* LaGd(PO4)2 (No. 119): r²SCAN shifted to the HSE06 gap RI at 589 nm (polarization ⊥ c) 1.68, RI at 589 nm (along c) 1.75